Computed values

According to RPBE on r2SCAN geometries, Os migration by the vacancy mechanism in RuAl [Pm-3m] (on Al's site, paired with a vacancy of Al) (remark: not checked against measurements; the vacancy wasn't relaxed in its final electronic state; in the lowest pair an atom of Ru has filled the Al vacancy and left its own site empty) has a solute-vacancy binding energy (positive if they attract) of 0.68 eV.